DFT results

Q: What does AM05 give for La3YLu2Sb3Bi3 in Cm (remark: doubtful: it includes the strain energy of another functional's geometry)?
A: The ΔE<sub>mix</sub> vs. R3m LaYSbBi and R3m LaLuSbBi is 0.916 meV/atom.